Ca2YTe3 (#71) by r2SCAN+rVV10 -> partial DOS of Ca 3d states at E_F per eV and Ca atom 0.30, partial DOS of Y 4d states at E_F per eV and Y atom 1.17, partial DOS of Te 5s states at E_F per eV and Te atom 0.002, partial DOS of Te 5p states at E_F per eV and Te atom 0.051